First-principles data

Co8NbTa2Ti [Pmm2], neutral antisite Ti on the Ta sublattice (next to 12 Co, 2 Ta and 2 Ti), supercell size: 24 atoms, reference: pure elements by WC (remark: doubtful: it includes the strain energy of another functional's geometry) => energy of formation -0.1 eV